ordered WGe0.75Si1.25 (space group Amm2, #38), point defect V_W× (next to 1 Ge and 9 Si), 24-atom supercell, referenced to the pure elements by r2SCAN meta-GGA → E_form 3.4 eV
MnP-type IrSi (space group Pnma), As substituting for Si, 1 in 16 by GGA-PBE (remark: doubtful) → mean density of states in a window of roughly ±0.4 eV centred on EF 0.380 states/eV per atom
Al4PAs2Sb (space group Pm, #6), point defect Ge_Sb, sublattice concentration 1/4 by GGA-PBEsol → substitution energy E_sub 0.7 eV
RuCuAl4 (space group I422), Ga substituting for Al, 1 in 16 by GGA-PBEsol → lattice constant a 5.946 Å, c lattice constant 5.117 Å, average distance from the impurity site to the 15 nearest atoms 2.968 Å, change in cell volume per atom 0.052 %
RbCOF3 (space group P21/c) by GGA-PBEsol → lattice constant a 5.710 Å, lattice constant b 7.410 Å, c lattice constant 8.959 Å, angle between the a and c axes of the conventional cell 91.35 deg
GaAlAsSb (space group Cm), Hg substituting for Ga (next to 2 As and 2 Sb), 1 in 8 by GGA-PBE → substitution energy E_sub 0.9 eV
Co, slab cut parallel to the (0001) plane, about 12 Å thick, with ruthenium in place of the outermost cobalt by GGA-PBE → calculated Eg 0.0 eV
AlP (space group Cmc2_1, #36) by PET-OMat-S (machine-learned potential) → atomic volume 21 Å³/atom
ordered Sn0.1Si0.4Ge0.5 (space group Cm, #8), point defect V_Si× (site 3 of 4), 30 atoms per supercell by GGA-PBEsol → mean density of states in a window of roughly ±0.4 eV centred on EF 0.211 states/eV per atom
HfTiMo2Si4 (space group Pmm2, #25), point defect Ge_Si (next to 2 Hf, 3 Mo, 6 Si and 1 Ti), 12.5% Ge doping by GGA-PBE → mean density of states in a window of roughly ±0.4 eV centred on EF 0.609 states/eV per atom
ordered NbAs0.5P0.5 (space group Pc, #7) by GGA-PBEsol → atomic volume 16 Å³/atom
VNbO4 (space group P-42_1m, #113), point defect v_Nb×, 24-atom supercell, referenced to the pure elements by GGA-PBEsol → E_form 4.9 eV